Simulation summary

With transition-state theory on r2SCAN+rVV10, we obtain for the reaction [C5H14NSi]* + MoO2Cl2 → Cl* + [C5H14NSi]MoO2Cl* at a full inhibitor layer of (dimethylamino)trimethylsilane (bound by SiMe3(NMe2) → SiC5H14N* + ½ H2; 1.9 per nm²) on bare (111) face of iridium (1.59 nm² slab cell, gas phase at 10 Pa) (remark: not checked against measurements; an unconfirmed saddle; the product can fall back, so it assumes a further step that takes 1 s; with estimated vibrations) a log10 of the net rate per site in s⁻¹ at 250 °C, for this reaction in the absence of competing ones of -12.6, a log10 of the net rate per site in s⁻¹ at 400 °C, for this reaction in the absence of competing ones of -12.8 and a log10 of the net rate per site in s⁻¹ at 550 °C, for this reaction in the absence of competing ones of -12.9.
With transition-state theory on HSE06-D3(BJ)//r2SCAN+rVV10, we obtain for the reaction HfCl4 → HfCl3* + Cl* at a full inhibitor layer of phenylphosphonic acid (bound by PhPO3H2 + OH* → PC6H5O3* + H* + H2O; 3.3 per nm²), less one molecule per cell, on a-HfO2 with an OH site density of 6.7 sites/nm² (1.19 nm² slab cell, gas phase at 10 Pa) (remark: not checked against measurements; in the adsorbed product the ligand only bridges to the surface; one patch of a glass that a learned potential made; the product can fall back, so it assumes a further step that takes 1 s; with estimated vibrations) a log10 of the net rate per site in s⁻¹ at 150 °C, for this reaction in the absence of competing ones of -5.3, a log10 of the net rate per site in s⁻¹ at 250 °C, for this reaction in the absence of competing ones of -4.2 and a log10 of the net rate per site in s⁻¹ at 350 °C, for this reaction in the absence of competing ones of -4.3.
With transition-state theory on rev-vdW-DF2//r2SCAN+rVV10, we obtain for the reaction O-[C3H9Si]* + GaMe3 → O-GaMe2* + [C3H9Si]Me (GaMe3 = trimethylgallium) at a full inhibitor layer of (dimethylamino)trimethylsilane (bound by SiMe3(NMe2) + H* → SiC3H9* + C2H7N; 2.8 per nm²), less one molecule per cell, on amorphous SiO2 with 4.1 OH per nm² (1.45 nm² cell, gas at 10 Pa) (remark: not checked against measurements; includes a rearrangement of the surface; one patch of a glass that a learned potential made; the slab has a lower form; with estimated vibrations) a log10 of the net rate per site in s⁻¹ at 150 °C, for this reaction in the absence of competing ones of -22.9, a log10 of the net rate per site in s⁻¹ at 250 °C, for this reaction in the absence of competing ones of -18.9 and a log10 of the net rate per site in s⁻¹ at 350 °C, for this reaction in the absence of competing ones of -16.2.
Calculations on the reaction Ru(tmm)(CO)3 → Ru(tmm)(CO)3* (between the inhibitors; Ru(tmm)(CO)3 = tricarbonyl(trimethylenemethane)ruthenium) at a full inhibitor layer of butanal (bound by butanal → C4H7O* + ½ H2; 4.0 per nm²), less one molecule per cell, on bare W(110) (1.48 nm² cell, gas at 10 Pa) with transition-state theory on rev-vdW-DF2//r2SCAN+rVV10 (remark: not checked against measurements; from a constrained structure, not a true saddle; the inhibitors move aside, over an unknown barrier; the top may be a constrained point on the way into the layer; the top may be too high; with estimated vibrations) yield a log10 of the net rate per site in s⁻¹ at 150 °C, for this reaction in the absence of competing ones of -7.0, a log10 of the net rate per site in s⁻¹ at 250 °C, for this reaction in the absence of competing ones of -6.3 and a log10 of the net rate per site in s⁻¹ at 350 °C, for this reaction in the absence of competing ones of -5.7.
Calculations on the reaction MoCl5 → MoCl4* + Cl* at a full inhibitor layer of benzoic acid (bound by PhCOOH + OH* → C7H5O2* + H2O; 4.5 per nm²), less one molecule per cell, on a-Al2O3 with an OH site density of 7.2 sites/nm² (1.11 nm² slab cell, gas phase at 10 Pa) with transition-state theory on r2SCAN+rVV10 (remark: not checked against measurements; a product has no bond to the surface, and might desorb; a surface atom is drawn up, over an unknown barrier; from a constrained structure, not a true saddle; one patch of a glass that a learned potential made; the product can fall back, so it assumes a further step that takes 1 s; the slab has a lower form; with estimated vibrations) yield a log10 of the net rate per site in s⁻¹ at 250 °C, for this reaction in the absence of competing ones of -8.2, a log10 of the net rate per site in s⁻¹ at 400 °C, for this reaction in the absence of competing ones of -7.1 and a log10 of the net rate per site in s⁻¹ at 550 °C, for this reaction in the absence of competing ones of -8.0.
With transition-state theory on r2SCAN+rVV10, we obtain for the reaction [C6H6N]* + MoCl5 → Cl* + [C6H6N]MoCl4 at a full inhibitor layer of aniline (bound by aniline + OH* → C6H6N* + H2O; 3.3 per nm²), less one molecule per cell, on (0001) facet of hexagonal La2O3 bearing 10.0 hydroxyl (OH) groups per square nanometer (1.20 nm² slab cell, gas phase at 10 Pa) (remark: not checked against measurements; in the adsorbed product the ligand only bridges to the surface; the adsorbed precursor is ionized, so this holds only at about one per cell; the slab has a lower form; the surface has many forms, and lower ones may exist; with estimated vibrations) a log10 of the net rate per site in s⁻¹ at 250 °C, for this reaction in the absence of competing ones of 4.1, a log10 of the net rate per site in s⁻¹ at 400 °C, for this reaction in the absence of competing ones of 4.1 and a log10 of the net rate per site in s⁻¹ at 550 °C, for this reaction in the absence of competing ones of 4.0.
Calculations on the reaction [C4H7O2]* + Ru(EtCp)2 → EtCp* + [C4H7O2]Ru(EtCp)* (Ru(EtCp)2 = bis(ethylcyclopentadienyl)ruthenium) at a full inhibitor layer of butanoic acid (bound by nPrCOOH → C4H7O2* + ½ H2; 6.1 per nm²) on bare (111) face of copper (1.48 nm² slab cell, gas phase at 10 Pa) with transition-state theory on r2SCAN+rVV10 (remark: not checked against measurements; a surface atom is drawn up, over an unknown barrier; from a constrained structure, not a true saddle; the final products' energy is unknown; with estimated vibrations) yield a log10 of the net rate per site in s⁻¹ at 150 °C, for this reaction in the absence of competing ones of -83.6, a log10 of the net rate per site in s⁻¹ at 250 °C, for this reaction in the absence of competing ones of -67.7 and a log10 of the net rate per site in s⁻¹ at 350 °C, for this reaction in the absence of competing ones of -56.9.
Calculations on the reaction C4H10O3P* → C4H9O3P + H* at a full inhibitor layer of butylphosphonic acid (bound by BuPO3H2 → PC4H10O3* + ½ H2; 4.8 per nm²) on bare Pt(111) (1.67 nm² cell) with transition-state theory on optB88-vdW//r2SCAN+rVV10 (remark: r2SCAN+rVV10 missed its lab check on layers' densities and losses; faster ways of decomposing weren't searched; other bonds change too; the reference surface relaxed to a lower form) yield a log10 of the net rate per site in s⁻¹ at 150 °C, for this reaction in the absence of competing ones of -15.2, a log10 of the net rate per site in s⁻¹ at 250 °C, for this reaction in the absence of competing ones of -8.2, a log10 of the net rate per site in s⁻¹ at 350 °C, for this reaction in the absence of competing ones of -3.4 and a log10 of the net rate per site in s⁻¹ at 450 °C, for this reaction in the absence of competing ones of 0.0.
Calculations on the reaction MoF6 → MoF5* + F* on Ru(0001) surface with a full monolayer of hydrogen adsorbed at fcc sites (1.01 nm² slab cell, gas phase at 10 Pa) with transition-state theory on optB88-vdW//r2SCAN+rVV10 (remark: r2SCAN+rVV10 missed its lab check on sticking probabilities; a structure isn't fully relaxed; another reaction may be faster; the product can fall back, so it assumes a further step that takes 1 s; the saddle may be that of another motion) yield a log10 of the net rate per site in s⁻¹ at 150 °C, for this reaction in the absence of competing ones of -23.3, a log10 of the net rate per site in s⁻¹ at 250 °C, for this reaction in the absence of competing ones of -20.9, a log10 of the net rate per site in s⁻¹ at 350 °C, for this reaction in the absence of competing ones of -19.2 and a log10 of the net rate per site in s⁻¹ at 450 °C, for this reaction in the absence of competing ones of -17.9.
Calculations on the reaction [C4H9S]* + Si(OH)(OtBu)3 → OH* + [C4H9S]Si(OtBu)3 (Si(OH)(OtBu)3 = tris(tert-butoxy)(hydroxy)silane) at a full inhibitor layer of butanethiol (bound by BuSH → C4H9S* + ½ H2; 5.9 per nm²), less one molecule per cell, on bare (110) face of molybdenum (1.54 nm² slab cell, gas phase at 10 Pa) with transition-state theory on r2SCAN+rVV10 (remark: not checked against measurements; a surface atom is drawn up, over an unknown barrier; from a constrained structure, not a true saddle; the final products' energy is unknown; with estimated vibrations) yield a log10 of the net rate per site in s⁻¹ at 150 °C, for this reaction in the absence of competing ones of -87.5, a log10 of the net rate per site in s⁻¹ at 250 °C, for this reaction in the absence of competing ones of -71.5 and a log10 of the net rate per site in s⁻¹ at 350 °C, for this reaction in the absence of competing ones of -60.5.
Calculations on the reaction Ru(dmbd)(CO)3 → RuC9H10O3* (in which its C bonds to the surface's N; Ru(dmbd)(CO)3 = tricarbonyl(2,3-dimethylbutadiene)ruthenium) on distorted cubic TaN(100), bare (1.54 nm² slab cell, gas phase at 10 Pa) with transition-state theory on r2SCAN+rVV10 (remark: this method missed its lab check on sticking probabilities; a structure isn't fully relaxed; includes a rearrangement of the surface; its electronic state is in doubt; the adsorbed molecule has a nearly broken bond; the ideal slab's distortion is peculiar to this cell; the product can fall back, so it assumes a further step that takes 1 s; with estimated vibrations) yield a log10 of the net rate per site in s⁻¹ at 150 °C, for this reaction in the absence of competing ones of -7.0, a log10 of the net rate per site in s⁻¹ at 250 °C, for this reaction in the absence of competing ones of -5.5, a log10 of the net rate per site in s⁻¹ at 350 °C, for this reaction in the absence of competing ones of -4.5 and a log10 of the net rate per site in s⁻¹ at 450 °C, for this reaction in the absence of competing ones of -3.8.
Calculations on the reaction RuCpEt(CO)2 → Ru(C5H5)Et(CO)* + CO* (RuCpEt(CO)2 = dicarbonyl(cyclopentadienyl)(ethyl)ruthenium) at a full inhibitor layer of butanethiol (bound by BuSH → C4H9S* + ½ H2; 5.6 per nm²), less one molecule per cell, on clean (100)-oriented TiN surface (1.78 nm² slab cell, gas phase at 10 Pa) with transition-state theory on optB88-vdW//r2SCAN+rVV10 (remark: not checked against measurements; a higher saddle may lie on the way; a spectator ligand has slipped on or left its metal; an unconfirmed saddle; its electronic state is in doubt; the inhibitors move aside, over an unknown barrier; the product can fall back, so it assumes a further step that takes 1 s; the reference layer relaxed to a lower form; with estimated vibrations) yield a log10 of the net rate per site in s⁻¹ at 150 °C, for this reaction in the absence of competing ones of -35.4, a log10 of the net rate per site in s⁻¹ at 250 °C, for this reaction in the absence of competing ones of -31.8 and a log10 of the net rate per site in s⁻¹ at 350 °C, for this reaction in the absence of competing ones of -29.3.
Calculations on the reaction C2H5O* → C2H5* + O* at a full inhibitor layer of ethanol (bound by EtOH → C2H5O* + ½ H2; 5.4 per nm²) on bare Co(0001) (1.47 nm² cell) with transition-state theory on optB88-vdW//r2SCAN+rVV10 (remark: r2SCAN+rVV10 missed its lab check on layers' densities and losses; the loss may only thin the layer; the product can fall back, so it assumes a further step that takes 1 s; the products may lie far above their lowest places; with estimated vibrations) yield a log10 of the net rate per site in s⁻¹ at 150 °C, for this reaction in the absence of competing ones of -3.4, a log10 of the net rate per site in s⁻¹ at 250 °C, for this reaction in the absence of competing ones of -2.8, a log10 of the net rate per site in s⁻¹ at 350 °C, for this reaction in the absence of competing ones of -2.4 and a log10 of the net rate per site in s⁻¹ at 450 °C, for this reaction in the absence of competing ones of -2.1.
With transition-state theory on r2SCAN+rVV10, we obtain for the reaction [C4H9S]* + HfCl4 → Cl* + [C4H9S]HfCl3 at a full inhibitor layer of butanethiol (bound by BuSH → C4H9S* + ½ H2; 7.0 per nm²), less one molecule per cell, on bare Rh(111) (0.99 nm² cell, gas at 10 Pa) (remark: not checked against measurements; a higher saddle may lie on the way; from a constrained structure, not a true saddle; r2SCAN+rVV10's magnetism here may be an artefact; the reference layer relaxed to a lower form; the separated products may be too high; with estimated vibrations) a log10 of the net rate per site in s⁻¹ at 150 °C, for this reaction in the absence of competing ones of -28.1, a log10 of the net rate per site in s⁻¹ at 250 °C, for this reaction in the absence of competing ones of -22.8 and a log10 of the net rate per site in s⁻¹ at 350 °C, for this reaction in the absence of competing ones of -19.2.
Calculations on the reaction SiCl4 → SiCl3* + Cl* on p(2×2) asymmetric-dimer structure of clean Si0.5Ge0.5(100) (1.22 nm² slab cell, gas phase at 10 Pa) with transition-state theory on optB88-vdW//r2SCAN+rVV10 (remark: r2SCAN+rVV10 missed its lab check on sticking probabilities; a lower path may exist; one random arrangement of the alloy; the product may have a lower form; the saddle covers only part of the step) yield a log10 of the net rate per site in s⁻¹ at 250 °C, for this reaction in the absence of competing ones of 1.0, a log10 of the net rate per site in s⁻¹ at 350 °C, for this reaction in the absence of competing ones of 0.9 and a log10 of the net rate per site in s⁻¹ at 450 °C, for this reaction in the absence of competing ones of 0.6.
Calculations on the reaction O-H* + MoO2Cl2 → O-MoO2Cl* + HCl at a full inhibitor layer of pyridine (bound by pyridine → C5H4N* + H*; 2.0 per nm²) on model native oxide of Mo: a-MoO3, 4.1 OH nm⁻² (1.46 nm² slab cell, gas phase at 10 Pa) with transition-state theory on optB88-vdW//r2SCAN+rVV10 (remark: not checked against measurements; a structure isn't fully relaxed; from a constrained structure, not a true saddle; its electronic state is in doubt; one patch of a glass that a learned potential made; with estimated vibrations) yield a log10 of the net rate per site in s⁻¹ at 250 °C, for this reaction in the absence of competing ones of 4.2, a log10 of the net rate per site in s⁻¹ at 400 °C, for this reaction in the absence of competing ones of 4.2 and a log10 of the net rate per site in s⁻¹ at 550 °C, for this reaction in the absence of competing ones of 4.1.
Calculations on the reaction O-H* + Hf(MeCp)2Me(OMe) → O-Hf(MeCp)2Me* + MeOH (Hf(MeCp)2Me(OMe) = methoxo(methyl)bis(methylcyclopentadienyl)hafnium) on amorphous Si2N2O surface model with NH2, OH and NH groups at respective areal densities of 1.7, 3.4 and 3.4 nm⁻² (1.18 nm² slab cell, gas phase at 10 Pa) with transition-state theory on r2SCAN+rVV10 (remark: this method missed its lab check on sticking probabilities; its edge-sharing tetrahedra may be unusually reactive; one patch of a glass that a learned potential made; the slab has a lower form) yield a log10 of the net rate per site in s⁻¹ at 150 °C, for this reaction in the absence of competing ones of 2.1, a log10 of the net rate per site in s⁻¹ at 250 °C, for this reaction in the absence of competing ones of 0.9, a log10 of the net rate per site in s⁻¹ at 350 °C, for this reaction in the absence of competing ones of 0.2 and a log10 of the net rate per site in s⁻¹ at 450 °C, for this reaction in the absence of competing ones of -0.4.
Calculations on the reaction Hf(MeCp)2Me(OMe) → HfC13H17O(Cl)* + CH3* (in which the surface's Si-Cl bond parts, with what it took from the surface in brackets; Hf(MeCp)2Me(OMe) = methoxo(methyl)bis(methylcyclopentadienyl)hafnium) on Si(100) (2×1) reconstructed surface with every dimer atom capped by one Cl (1.18 nm² slab cell, gas phase at 10 Pa) with transition-state theory on r2SCAN+rVV10 (remark: this method missed its lab check on sticking probabilities; a product has no bond to the surface, and might desorb; with estimated vibrations) yield a log10 of the net rate per site in s⁻¹ at 150 °C, for this reaction in the absence of competing ones of -17.6, a log10 of the net rate per site in s⁻¹ at 250 °C, for this reaction in the absence of competing ones of -14.8, a log10 of the net rate per site in s⁻¹ at 350 °C, for this reaction in the absence of competing ones of -12.9 and a log10 of the net rate per site in s⁻¹ at 450 °C, for this reaction in the absence of competing ones of -11.4.
With transition-state theory on HSE06-D3(BJ)//r2SCAN+rVV10, we obtain for the reaction Ru(tmm)(CO)3 → C7H5O3Ru* + H* (by C-H scission; Ru(tmm)(CO)3 = tricarbonyl(trimethylenemethane)ruthenium) at a full inhibitor layer of ethanol (bound by EtOH + OH* → C2H5O* + H2O; 5.7 per nm²) on Co native oxide surface model: wurtzite CoO(0001), 5.7 OH/nm², all bridging (1.40 nm² slab cell, gas phase at 10 Pa) (remark: not checked against measurements; an unconfirmed saddle; the inhibitors move aside, over an unknown barrier; the product can fall back, so it assumes a further step that takes 1 s; with estimated vibrations) a log10 of the net rate per site in s⁻¹ at 150 °C, for this reaction in the absence of competing ones of -42.3, a log10 of the net rate per site in s⁻¹ at 250 °C, for this reaction in the absence of competing ones of -36.8 and a log10 of the net rate per site in s⁻¹ at 350 °C, for this reaction in the absence of competing ones of -33.1.